crystal, symmetry, system, measured, theory, theoretical band gap [eV]
HgAlSbS, No. 160, -, -, LDA, 0.00
FeCu7, I4/mmm, on the lattice of FePd7, -, PBEsol, 0.00
C6H11NSe5, No. 1, at 6 GPa, -, TPSSh, 1.77
Ta8GaP3, No. 89, -, -, LDA, 0.00
C6H8Br4Hg2N2, No. 2, on the lattice of C6H8Cl4Hg2N2, -, HSE06+D3(BJ), 3.46
C10H18Br2N4S2Sn, P-1, -, -, HSE06+D3(BJ), 4.56
CaSb, No. 194, +4.5% biaxial strain in the (0001) plane, -, PBEsol, 0.00
Ag3PSe4, No. 31, +3% biaxial strain in the (001) plane, -, optB88-vdW, 0.31
Mg2HgZnS4, No. 8, +3% biaxial strain in the (010) plane, -, TASK, 2.27
CH6N3O4Re, No. 2, at 6 GPa, -, r2SCAN+D3(BJ), 3.29
HfZr5GaSb2, No. 38, -3% biaxial strain in the (001) plane, -, r²SCAN, 0.00
TiRhPtCu, Pmmm, at 6 GPa, -, HSE12s, 0.00
PbSnS2, No. 38, -1% biaxial strain in the (001) plane, unstrained PbSnS2 (Pnma): optical gap 1.05 eV, HSE06, 0.77
IrSbTe, No. 198, -, -, r²SCAN, 0.92
ScRhSi, No. 62, -, -, HSE06, 0.00
C2H7NS, No. 9, at 4.5 GPa, -, SCAN, 4.33